Computed values

| Crystal | Symmetry | Theory | Energy of formation [eV per atom] |
|---|---|---|---|
| U$_{2}$TaC$_{3}$ | No. 194 | r2SCAN | -0.46 |
| MnV$_{2}$O$_{5}$ | No. 15 | r²SCAN+U | -2.32 |